Calculated properties

Crystal, Space group, Functional, Formation enthalpy [eV atom⁻¹]
Sm5V2O12, C2/m, r2SCAN+U, -3.44
Pu2Br3Cl, C2/m, r2SCAN+rVV10, -1.93
LaIr3Sn2, P6/mmm, r2SCAN, -0.49
La3Pt2Si2N3, I4/mmm, r2SCAN, -1.40